## Rh$_2$SnCu$_9$ [Immm, No. 71]
optB86b-vdW results
remark: doubtful: it includes the strain energy of another functional's geometry
E$_{mix}$ (ref. Cu$_3$Sn and Cu$_3$Rh, both I4/mmm): -18.24 meV per atom